First-principles data

| Compound | Symmetry | System | Functional | Remark | Result |
|---|---|---|---|---|---|
| [Hf(C2H2O3)(OH)2(H2O)3] in aqueous solution | - | pentagonal bipyramidal, singlet, ligand bound by 1 alcohol O and 1 carboxyl O; ligand, in any protonation state: glycolate | ωB97M-V/SMD//B3LYP-D4 with 12 explicit outer waters | - | total outer-water charge (IAO) -0.06 e |
| •N≡Ga3 center near the SiO2 interface with polar GaN surfaces | - | 0.8 Å into the GaN from interface 2, the N face, (000-1), of GaN against SiO2, total charge 0, reaction: N• + H2 → N-H + H | r2SCAN+rVV10 + transition-state theory with a kT/h prefactor | one path at one site in one model; a higher saddle may be missing; not checked against measurements | log₁₀ of the forward reaction rate (s⁻¹) including zero-point energy at 125 °C 4.5; log₁₀ of the forward reaction rate (s⁻¹) including zero-point energy at 400 °C 8.2; log10 of the ZPE-corrected reverse rate constant in s⁻¹ at 125 °C 0.5; log10 of the ZPE-corrected reverse rate constant in s⁻¹ at 400 °C 5.8 |
| 3C-SiC:N (F-43m, 1.56% of C sites, [N] = 7.6×10²⁰ cm⁻³) | - | periodic charge-neutral doping, pristine r2SCAN lattice constants, SOC not included | r2SCAN meta-GGA | the same calculation in HSE06 missed its lab check | computed ΔE_g on doping (host-like band edges) -0.013 eV |
| La,Al-codoped polar orthorhombic (Pca2_1) HfO2 with La on 3.12% and Al on 3.12% of the cation sites and compensating vacancies on 1.56% of the O sites | - | fully relaxed at zero stress, one Hf30LaAlO63 special quasirandom structure, uniform switching path that exchanges the polar and spacer layers | DFT (PBEsol) | the same calculation in r2SCAN+rVV10 missed its lab check; another path to the same state is lower; real films switch at far lower fields | intrinsic coercive field from the maximum slope of the switching path, forward 13.1 MV/cm; E_c (intrinsic, max. path slope, backward) 13.4 MV/cm |
| CH3CH(CH3)O loss from AlH(CH3CH(CH3)O)* to give AlH* + CH3CH(CH3)O* on Al3Ti(110) (Al-terminated) | - | - | optB88-vdW//rev-vdW-DF2 | this method puts whole depositions too far uphill | ΔE_rxn (species adsorbed separately) 0.44 eV |
| an isolated pair of neutral Cl and Mn atoms | - | lowest electronic state found, the interaction energy over the bare nuclei's repulsion | scalar-relativistic r2SCAN | not checked against measurements | V(r)/[Z₁Z₂e²/(4πε₀r)] at a separation of 0.5 Å 0.0695; V(r)/[Z₁Z₂e²/(4πε₀r)] at a separation of 0.6 Å 0.0487; V(r)/[Z₁Z₂e²/(4πε₀r)] at a separation of 0.7 Å 0.0334; V(r)/[Z₁Z₂e²/(4πε₀r)] at a separation of 0.8 Å 0.0219; V(r)/[Z₁Z₂e²/(4πε₀r)] at a separation of 0.9 Å 0.0148; V(r)/[Z₁Z₂e²/(4πε₀r)] at a separation of 1 Å 0.0105 |
| β-Si3N4(0001) with 6.0 OH/nm² and 6.0 NH/nm² | - | reaction O-H* + HfCp2Cl2 → O-Hf(C5H5)2Cl* + HCl (HfCp2Cl2 = dichlorobis(cyclopentadienyl)hafnium), 1.50 nm² surface unit cell | optB88-vdW//r2SCAN+rVV10 | not checked against measurements; the slab has a lower form | ΔE_r for forming the adsorbed products from the non-interacting reactants -0.44 eV; reaction energy from the separated reactants to the separated products -0.05 eV; E(separated products) − E(separated reactants), with the surface annealed -0.46 eV; energy of desorption of the volatile product 0.39 eV |
| 4H-carborundum | - | Rh interstitial (Rh_{i}), overall spin moment 2 μB when the defect charge is +1, 1 μB when it is 0, metastable arrangement when it is +1 | r2SCAN meta-GGA | this method missed its lab check | (0/+) CTL above the VBM 0.46 eV; (0/+) CTL below the CBM 2.15 eV |
| gaseous SeCl(NHMe) | - | name: chloro(methylamido)selenium | r2SCAN-D4//ωB97X-D3(BJ) | not checked against measurements | vertical IP 8.69 eV; adiabatic ionization energy 8.26 eV; adiabatic electron affinity (optimised anion fragmented but still loosely held together) 1.90 eV; vertical electron detachment energy of the weakly bound anionic fragment complex 3.65 eV |
| one Bi atom on free-standing monolayer h-BN with a six-atom hole (one ring) whose 6 rim atoms each carry one H | - | - | rev-vdW-DF2 on r2SCAN+rVV10 geometries | not checked against measurements; assumes that the spin changes freely | activation energy for penetration of the sheet from the site where it lands 1.73 eV |
| Ir4LaB4 | #86 | structure optimized with r2SCAN | PBEsol + Boltzmann transport with a constant mean free path | not checked against measurements | transverse orbital magnetoresistance Δρ/ρ at Bλ = 100 T nm (averaged over three axes) 2.0 %; transverse orbital magnetoresistance Δρ/ρ at Bλ = 1000 T nm (averaged over three axes) 49 %; longitudinal orbital MR ratio [ρ(B) − ρ(0)]/ρ(0) at Bℓ = 100 T nm, three-axis mean 1.1 %; longitudinal orbital MR ratio [ρ(B) − ρ(0)]/ρ(0) at Bℓ = 1000 T nm, three-axis mean 28 % |
| Mo5SiB2 | I4/mcm | r2SCAN structure | r2SCAN + SOC + Boltzmann transport with a constant mean free path | the same calculation in r2SCAN missed its lab check | apparent carrier concentration from the magnitude of the mean Hall coefficient at 295 K 14.0 ×10²² cm⁻³; carrier Hall mobility normalised to a mean free path of 1 nm at 295 K 0.423 cm²/(V s) |
| antipolar orthorhombic (Pbca) HfO2 with uncompensated vacancies on 3.12% of the O sites | - | clamped to the polar phase's (001) plane at 0% biaxial strain, in its own lowest orientation, Hf32O62 cell | r2SCAN meta-GGA | not checked against measurements | shortest cell edge in the pseudocubic setting 5.004 Å; intermediate pseudocubic lattice constant 5.028 Å; largest pseudocubic lattice parameter 5.245 Å |
| bond cleavage in gaseous HfCl3(OAc)⁻ yielding HfCl2(OAc)⁻ and a neutral Cl atom | - | - | ωB97M-V//ωB97X-D3(BJ) | not checked against measurements | dissociation energy at 0 K 5.00 eV |
| perovskite BaTiO3 | - | (111) film clamped to the lattice of SrRuO3, space group R3m, pseudocubic axes a ≤ b ≤ c, single domain at 0 K and fixed strain | DFT-LDA | the same calculation in r2SCAN+rVV10 missed its lab check; seems to include a switch that may be irreversible; the cell is polar, so this may be a frozen ferroelectric's response; r2SCAN+rVV10 missed a lab check of how strain shifts anatase's soft mode | induced out-of-plane polarisation at a field of 1 MV/cm, in the softer sense 47.56 μC cm⁻²; dielectric energy storage density under 1 MV/cm perpendicular to the film for the softer field sign 3.80 J/cm³ |
| HfBa2O4 | #139 | - | DD-PBE0 on r2SCAN+rVV10 geometries | - | computed band-gap energy 5.40 eV |
| a-In–Ga–Zn–O with cation ratio In:Ga:Zn = 4:2:3 | - | Zn atom (with a share of the trapped electrons; neighbours O at 1.86, 2.00 and 2.21 Å; nearest metal In at 2.60 Å; 1.64 Å from the defect) at an O vacancy holding one H (charge -1; as H on metal; the missing O was bonded to 1 In, 1 Ga and 2 Zn; nearest metals Zn at 1.6 Å, In at 2.0 Å, In at 2.2 Å, Zn at 2.3 Å and Ga at 3.0 Å) | HSE06 on r2SCAN geometries | such values missed their lab check; a learned potential made the glass; it may ionize in a larger cell; metals trap two of the electrons, and in HSE06 such forms are almost never as stable as charge +1; the sign means little, as η is near 1 | ⁶⁷Zn NMR quadrupolar coupling parameter C_Q -27.3 MHz; η (EFG) 0.90 |
| short-circuited IrAl(001)/wz-Al0.67Sc0.33N(0001)/IrAl(001) heterostructure with each electrode terminated by its Ir plane | - | 8 cation layers thick, ordered alloy with zigzag minority-cation chains, CsCl-type IrAl strained to match the film, abrupt interfaces, single domain | LDA on r2SCAN+rVV10 geometries | not checked against measurements; the electrode is strained by up to 5.7% | out-of-plane electric field in the film (negative when opposite to the polarization) -2.3 MV/cm |
| gaseous Si(tBu)F3 | - | name: (tert-butyl)trifluorosilane | ωB97M-V without VV10//ωB97X-D3(BJ) | - | μ_tot 2.57 D |
| low-cristobalite SiO2 (101) facet terminated by single silanols at 4.9/nm² | - | N atom (in C8H21HfN2O2; bonded to 2 C and Hf; one of 2 alike) of the adsorbed product of the step O-Hf(NEtMe)3* + glycol → O-Hf(NEtMe)2(OCH2CH2OH)* + HNEtMe (earlier: Hf(NEtMe)4 binds at O-H and loses NEtMe as HNEtMe), adsorbed at an areal density of 0.61/nm² | r2SCAN+rVV10 | the product may have lower forms | minimum N–C bond length 1.45 Å; longest N–C bond 1.46 Å; bond distance R(N–Hf) 2.01 Å; height relative to the topmost heavy atom of the surface before adsorption 2.6 Å |
| Sn2La | #65 | r²SCAN geometry, a < c < b setting | r2SCAN + SOC | - | ρ₀λ product along a (constant mean free path approximation) 15.6 ×10⁻¹⁶ Ω m²; (ρ₀λ)_b, constant mean free path 31.9 ×10⁻¹⁶ Ω m²; resistivity–mean free path product for transport along c, constant-λ approximation 20.4 ×10⁻¹⁶ Ω m²; ρλ product (constant mean free path, from the direction-averaged conductivity) 20.8 ×10⁻¹⁶ Ω m² |
| gaseous Mo(C2H4)(CO)⁻ | - | doublet, anion of: carbonyl(ethylene)molybdenum | ωB97X-D3(BJ) | a ground state's spin is unsure | energy of zero-point vibrations 1.628 eV |
| aqueous cleavage of the Si-O bond of Si(OH)2-O in the ring Si(OH)2O(Si(OH)2O)3 (a cluster model of SiO2) by HF2⁻ | - | associative pathway, 3 additional explicit waters, etchant concentration 1 mol/L | r2SCAN-D4/SMD//B3LYP-D4 | this method missed its lab check | ΔG(separated reactants → product complex) at 25 °C -36.1 kJ/mol |
| gaseous BI2⁻ | - | singlet, anion of: boron diiodide | ωB97X-D3(BJ) | - | harmonic vibrational frequency of mode 1 of 3 (ascending order) 97 cm⁻¹; harmonic vibrational frequency of mode 2 of 3 (ascending order) 379 cm⁻¹; harmonic vibrational frequency of mode 3 of 3 (ascending order) 405 cm⁻¹ |
| isolated In atom on substrate-free 1T-SnS2 single layer with a cross-layer S vacancy pair on nearest-neighbour top and bottom sites | - | - | r2SCAN+rVV10 | not checked against measurements | activation energy for penetration of the sheet from the site where it lands 1.51 eV; penetration barrier through the sheet from the most stable site 1.54 eV |
| iridium | #225 | free-standing 0.68 nm thick (110) film, 5 layers of atoms, upper face decorated with ordered fluorine adatoms (9.5 nm⁻²), J ∥ [1-10], T = 300 K | PBEsol on rescaled r2SCAN geometries | not checked against measurements; functionals differ widely on its moments | width-normalized ballistic conductance at ΔE_F = -0.2 eV 10.6 G₀/nm; width-normalized ballistic conductance at ΔE_F = -0.1 eV 11.9 G₀/nm; width-normalized ballistic conductance at ΔE_F = +0.1 eV 13.1 G₀/nm; width-normalized ballistic conductance at ΔE_F = +0.2 eV 11.4 G₀/nm |
| reaction CCHCHC* + O* → CCHCC* + OH* on the W(110) surface | - | - | harmonic transition-state theory on r2SCAN+rVV10//rev-vdW-DF2 | the same calculation in rev-vdW-DF2 missed its lab check on barriers | lg(k_f/s⁻¹) at 200 °C, site-normalised, unit coverages -11.8; lg(k_f/s⁻¹) at 300 °C, site-normalised, unit coverages -7.4; lg(k_f/s⁻¹) at 400 °C, site-normalised, unit coverages -4.3; log10(k_rev/s⁻¹) at 300 °C, per site at unit coverages 3.6 |
| an adlayer of CHC on Ru/Si-terminated CsCl-type RuSi(110) | - | 0.97 nm² cell | r2SCAN+rVV10//rev-vdW-DF2 | not checked against measurements; the surface itself rearranges; at best metastable in rev-vdW-DF2 | adsorbate formation energy averaged over the layer, 9.3 nm⁻², with chemical potentials set by CH4(g) and H2(g) 4.25 eV |
| non-crystalline InGaZnO4 | - | In atom (bonded to 5 O; 2.49 Å from the defect) at an O vacancy holding two H (charge 0; as two H on metals; the missing O was bonded to 1 Ga and 3 Zn; nearest metals Zn at 1.7 Å, Zn at 1.9 Å, Zn at 2.5 Å, Ga at 3.1 Å and In at 3.4 Å) | r2SCAN meta-GGA | such values missed their lab check, which had only other elements; a learned potential made the glass | ¹¹⁵In nuclear quadrupole coupling constant (C_Q) 246 MHz; η (EFG) 0.52 |
| SiO2 on Si0.75Ge0.25(001) biaxially strained to the Si lattice constant | - | Si atom (bonded to 1 H at 1.61 Å, 3 Si at 2.34 to 2.36 Å and 1 Ge at 2.61 Å; bonded to the added H; 4.4 Å into the Si0.75Ge0.25 from the interface) at interstitial H (charge -1; 3.4 Å into the Si0.75Ge0.25 from the interface) in a stack | r2SCAN ΔSCF on HSE06 geometries | atoms' shifts narrowly missed their lab check; one small model of the interface; the alloy is an ordered stand-in; the frozen core made Si's shifts 12% too large in test molecules | Si 2p core-level shift (CLS) from the mean binding energy inside the Si0.75Ge0.25 in the absence of the defect -0.39 eV |
| Pd6Ca5Ge6 | #229 | structure optimized with r2SCAN | r2SCAN meta-GGA | - | resistivity–mean free path product, constant-λ approximation 21.2 ×10⁻¹⁶ Ω m² |
| neutral Si atom interacting with a neutral Sc atom in vacuum | - | state: lowest found, energy reference: free atoms | scalar-relativistic PBE0 | not checked against measurements | V(r = 0.15 Å) 10317.8 eV; V(r = 0.2 Å) 5909.0 eV; V(r = 0.25 Å) 3735.2 eV; V(r = 0.3 Å) 2563.8 eV; V(r = 0.35 Å) 1791.0 eV; V(r = 0.4 Å) 1258.5 eV |